{"compound": "Cu2ZnSiSSe3", "space_group": "Cm", "method": "r²SCAN", "mean Zn-site bond distance (CN = 4) [Å]": 2.450}
{"compound": "ordered ZnTe0.5S0.25Se0.25", "space_group": "Cm", "method": "GGA-PBEsol", "mean Zn-site bond distance (CN = 4) [Å]": 2.510}
{"compound": "Zn3SnPb2As3Sb3", "space_group": "Cm", "method": "r²SCAN", "mean Zn-site bond distance (CN = 4) [Å]": 2.588}
{"compound": "ZnCd5Se3Te3", "space_group": "Pm", "method": "HSE", "mean Zn-site bond distance (CN = 4) [Å]": 2.602}
{"compound": "ordered ZnGeAs1.5P0.5", "space_group": "C2", "method": "r²SCAN", "mean Zn-site bond distance (CN = 4) [Å]": 2.428}